{"compound": "In2Sn3S7", "space_group": "P2_1/m", "method": "r²SCAN", "formation energy from the elements [eV per atom]": -0.6}
{"compound": "ordered In0.75Ga0.25Te", "space_group": "I-42m", "method": "r²SCAN+rVV10", "formation energy from the elements [eV per atom]": -0.4}